DFT results

Q: What does PBEsol give for Co_Ni at the Σ7 (321)[-111] STGB in CsCl-type NiAl (1.09 solute atoms/nm²) (remark: not checked against measurements)?
A: The segregation energy from the same sort of site in bulk NiAl (negative if bound) at the most stable site is -0.08 eV.